DFT results

ordered YGa0.5Al1.5N3 (space group Cm, #8); mBJ; electron band mass 0.38 m₀
zirconium trisulfide (ZrS3) (space group P2_1/m, #11); rVV10; lowest zone-center optical phonon frequency (negative if imaginary) 76.23 cm⁻¹
strontium stannate (SrSnO3) (space group Pm-3m, #221), in the SrTiO3 lattice; DFT-PBEsol; lowest zone-center optical phonon frequency (negative if imaginary) 132.0 cm⁻¹; orientationally averaged electronic relative permittivity εr,∞ 3.956; isotropically averaged refractive index n(λ → ∞) 1.989; optical birefringence (extraordinary minus ordinary) 0.000
γ-titanium aluminide; DFT-PBEsol; atomic volume 15.8 Å3/atom